DFT results

Ag4BaMg2Zn [R-3m], neutral native Ba interstitial, 32-atom cell, from the pure elements by r2SCAN => formation energy E_f 1.74 eV